## VTaSi2 (Pmmm)
PET-OMat-S (machine-learned potential) results
average volume per atom: 14 Å3/atom